Calculated properties

Q: What does PBEsol (partly with r²SCAN force constants) + T-matrix and Boltzmann transport give for the point defect In_C in zinc blende SiC (net charge: +1, unpaired electrons: 2, free-carrier scattering omitted) (remark: the same calculation in r2SCAN missed its lab check on dopants that give free carriers; the defect's scattering is probably a little low; leaves out scattering by the defect's spin or reorientation; may not be converged in the phonon mesh; rough, as its electronic state depends on the k-points)?
A: The kL (300 K, defect conc. 1e17 cm⁻³) is 478 W/(m K), the phononic thermal conductivity at 300 K with 1 × 10¹⁸ defects per cubic centimeter is 449 W/(m K), the phonon contribution to the thermal conductivity at 300 K with 1 × 10¹⁹ defects per cm³ is 321 W/(m K) and the κph (T = 300 K, N_def = 1 × 10²⁰ cm⁻³) is 130 W/(m K).

Task: estimate the r²SCAN + T-matrix and Boltzmann transport result for the point defect Fe_Al in AlN (defect conc. 1E20/cm3, q = +2, 3 unpaired e⁻, directional avg., excl. free-carrier scattering) (remark: this method missed its lab check on dopants that give free carriers; leaves out scattering by the defect's spin or reorientation; rough, as its electronic state depends on the k-points; the force constants are rough).
Answer: lattice thermal conductivity at 300 K with defect scattering from the mass difference only 229 W/(m K)